{"formula": "Hf_Si in ScSi(010) (Sc-terminated, site depth 2.1 Å)", "case": "axis convention c < a < b, Hf does not stay on the substitutional site", "xc": "rev-vdW-DF2", "remark": "a host atom moved far off its site", "height of Hf above the clean surface's top atoms [Å]": -1.46, "displacement of Hf from the lattice site [Å]": 0.90, "distance from Hf to the nearest Si [Å]": 2.67, "distance from Hf to the nearest Sc [Å]": 2.81, "Bader charge of Hf [e]": -0.20, "largest displacement of a host atom [Å]": 1.48}
{"formula": "one Hf_Si substitutional defect at 0.3 Å depth under the C49-TiSi2(021) surface with Si termination", "case": "setting with a < c < b", "xc": "rev-vdW-DF2", "remark": "the real surface would probably be partly covered by its own adatoms", "height of Hf above the clean surface's top atoms [Å]": 0.05, "displacement of Hf from the lattice site [Å]": 0.49, "distance from Hf to the nearest Si [Å]": 2.68, "distance from Hf to the nearest Ti [Å]": 2.73, "Bader charge of Hf [e]": 0.83, "largest displacement of a host atom [Å]": 0.25}